Task: estimate the HSE result for ordered Mg0.25Zn0.75Se0.5Te0.5 in Pm, #6 (keeping the CdZn3Se2Te2 lattice) (remark: without LO-TO splitting).
Answer: ω_max(Γ) 269 1/cm

Q: What does PET-OMat-S (machine-learned potential) give for Cr3Si (trichromium silicide) in Pm-3n, #223 (under biaxial strain of -2.4% in the (110) plane) (remark: without LO-TO splitting)?
A: The ω_max(Γ) is 468 1/cm.